ferroelectric LiTaO3, substitutional Ni on the Li site (Ni_Li), substituted fraction x = 1/8; hybrid DFT (HSE06); calculated largest energy gap near the Fermi level: 4.538 eV; calculated energy gap between occupied and unoccupied states: 0.000 eV; total magnetic moment per cell: 1.01 μB; largest local spin magnetic moment μ_spin: 1.619 μB [expt.: undoped LiTaO3 (R3c): band gap 4.7 eV]
TiCu2 (Cmcm, #63), (100) facet, 11.8 Å thin film; r²SCAN+D3(BJ)-ATM; electronic DOS in a window of about ±0.4 eV centered on the Fermi energy: 0.894 states/eV per atom
NbIr5Ga4 (P4/mmm, #123), (110) facet, 8.3 Å thin film; hybrid DFT (HSE06); workfunction: 4.9 eV
AuCu4 (I4/m), (110) surface, 8.3 Å film; hybrid DFT (HSE06) (remark: doubtful); electronic DOS in a window of about ±0.2 eV centered on the Fermi energy: 0.268 states/eV per atom
Pd8Ga2Ge (Immm, #71), neutral O at an interstitial site (O_i), simulation box of 33 atoms; DFT (r2SCAN); electronic DOS in a window of about ±0.4 eV centered on the Fermi energy: 0.375 states/eV per atom
Ca2IrCuN (P4/mmm), neutral Ir vacancy, 30-atom cell, from the pure elements; r²SCAN+SOC (remark: doubtful: it includes the strain energy of another functional's geometry); defect formation energy: 2.4 eV
TiNb2Mo3 (Amm2, #38), (010) facet, 4.6 Å thin film; DFT (r2SCAN); specific surface energy: 2.5 J/m²
Hf3CoGa3 (C2/m, #12), (001) facet, 12.4 Å thin film; r²SCAN+rVV10; specific surface energy: 2.3 J/m²
Ta3WMn2, (101) thin film, thickness ≈ 12 Å, indexed as {310} in the underlying cubic cell; DFT (PBEsol); electronic DOS in a window of about ±0.2 eV centered on the Fermi energy: 0.807 states/eV per atom; spin polarisation near the Fermi level: -0.93 %; largest local spin magnetic moment μ_spin: 3.139 μB
Pd6Sn2Te (P-62m, #189), substitutional Ag on the Pd site (Ag_Pd) (13-fold site), substituted fraction x = 1/18; DFT (r2SCAN); energy of substitution: 0.9 eV
NiSnO3 (R3c, #161); DFT (PBEsol); largest local spin magnetic moment μ_spin: 1.388 μB
Nb4Mn4Ni4AlGa3 (P-43m, #215); DFT (PBEsol); E_form: -0.2 eV atom⁻¹
Ba2CaNbO6 (C2/m, #12), (010) facet, 8.9 Å thin film; DFT (LDA); electronic DOS in a window of about ±0.2 eV centered on the Fermi energy: 0.938 states/eV per atom
Cd2OS (Cmc21); hybrid DFT (HSE06); calculated minimum direct band gap: 1.108 eV
Sr2Rh (Fm-3m, #225), (110) facet, 10.2 Å thin film; SevenNet-l3i5 (machine-learned potential); specific surface energy: 0.3 J/m²
ZrTi2WN2 (Amm2), (010) surface, 10.4 Å film; DFT (LDA); workfunction: 3.1 eV
Co4Pd3 (Immm, #71), (100) facet, 6.5 Å thin film; DFT (PBEsol); electronic DOS in a window of about ±0.2 eV centered on the Fermi energy: 0.918 states/eV per atom; spin polarisation near the Fermi level: -58.45 %; largest local spin magnetic moment μ_spin: 2.015 μB
WAlN2 (P3m1), neutral N interstitial, 32-atom cell; r²SCAN+SOC; electronic DOS in a window of about ±0.4 eV centered on the Fermi energy: 0.183 states/eV per atom
CaPtGeSi2 (I4mm, #107); r²SCAN+SOC; E_form: -0.6 eV atom⁻¹
Pd2Se3 (Cmcm, #63), nanosheet, 2 ML; revTPSS; conduction band minimum below the vacuum level: 4.4 eV
rock-salt PbSe (Fm-3m, #225), substitutional Ta on the Pb site (Ta_Pb), substituted fraction x = 1/16; HISS (remark: doubtful: the k-mesh, or the interpolation on it, may be too coarse); total magnetic moment per cell: 3 μB; largest local spin magnetic moment μ_spin: 1.719 μB
LaAt3, Se substituting for At (2-fold site) in a sheet, 1 in 24; DFT (PBEsol); energy of substitution: 1.2 eV
Zr2CoPt (Pmc21, #26); HSE03; calculated energy band gap: 0.0 eV
Sn2Si5 (P1, #1), substitutional B on the Si site (B_Si) (site 10 of 10), substituted fraction x = 1/20; hybrid DFT (HSE06); electronic DOS in a window of about ±0.4 eV centered on the Fermi energy: 0.073 states/eV per atom
diamond cubic Si, (311) facet, 16.4 Å film with H-terminated surfaces; LAK; E_vac − E_VBM: 5.1 eV
Pb3S2Se (P21/m, #11), (010) facet, 8.4 Å thin film; PET-MAD-S 1.6 (machine-learned potential); specific surface energy: 0.3 J/m²
NaPt3O4 (Pm-3n, #223), substitutional Mn on the Pt site (Mn_Pt), substituted fraction x = 1/12; r²SCAN+rVV10; energy of substitution: -3.1 eV
IrAlO4 (Cmmm, #65); DFT (PBEsol); electronic DOS in a window of about ±0.2 eV centered on the Fermi energy: 0.393 states/eV per atom; G_VRH: 119.3 GPa; isotropic Young's modulus in the Voigt–Reuss–Hill (VRH) scheme: 307.2 GPa; Hill-averaged Poisson ratio: 0.287; isotropic aggregate V_P: 7.079 km/s; aggregate shear-wave velocity V_S: 3.868 km/s
Sc2ZrCoCu2Al3 (Amm2, #38), (010) facet, 11.3 Å thin film; DFT (LDA); workfunction: 3.5 eV
Ba2SrGa (P4/mmm, #123), substitutional K on the Ba site (K_Ba), substituted fraction x = 1/16; SevenNet-0 (machine-learned potential); energy of substitution: 0.7 eV
K2NaLiTe2 (P-4m2, #115), neutral Li-on-Na antisite (Li_Na), 48-atom supercell, elemental reference states; DFT (PBEsol); defect formation energy: -0.4 eV
CaLa2Si2 (P4/mbm, #127), substitutional Ga on the Si site (Ga_Si), substituted fraction x = 1/12; DFT (PBEsol); energy of substitution: 0.6 eV